Computed values

formula, space group, functional, volume [A^3/atom]
TiAgAl2, "Fm-3m, no. 225", r2SCAN, 16.1